crystal  theory  maximum phonon frequency [cm⁻¹]  highest zone-centre LO frequency [cm⁻¹]  mean phonon frequency [cm⁻¹]  Debye temperature Θ$_D$ based on the mean phonon frequency ⟨ω⟩ [K]  widest phononic band gap [cm⁻¹]  zero-point energy [meV atom⁻¹]  measured
huanghoite (BaCe(CO$_3$)$_2$F)  r2SCAN+U  1541  1539  493  947  306  91.8  -
bromargyrite (silver(I) bromide)  DFT-r2SCAN  130  127  75  144  0  14.0  zone-centre LO phonon = 138 cm⁻¹ (NaCl type), Debye temperature = 140 K (calorimetric, Debye fit near T = 0.3 theta)